Q: What does r2SCAN+rVV10 give for a shorted capacitor of monoclinic (P21/c) HfO2 (001) between Si-ended CoSi2(001) electrodes (8 cation planes thick, clamped to the polar phase's lattice, twofold axis a along the polar phase's long axis, fluorite-type CoSi2 strained to fit the film, abrupt single-domain model) (remark: not checked against measurements; the electrode is strained by up to 5.6%)?
A: The energy relative to the same capacitor with the film in the polar phase is -15 meV per formula unit and the part of the energy relative to the polar capacitor that comes from the two interfaces and the field is 0.24 J/m².

Task: estimate the RPBE on r2SCAN+rVV10 geometries result for a shorted capacitor of tetragonal (P42/nmc) ZrO2 (100) between Mo(110) electrodes (8 cation planes thick, clamped to the polar phase's lattice, pseudocubic indices, fourfold axis in the plane along the polar phase's long axis, bcc Mo strained to fit the film, abrupt single-domain model) (remark: not checked against measurements).
Answer: energy relative to the same capacitor with the film in the polar phase 51 meV per formula unit and part of the energy relative to the polar capacitor that comes from the two interfaces and the field 0.08 J/m²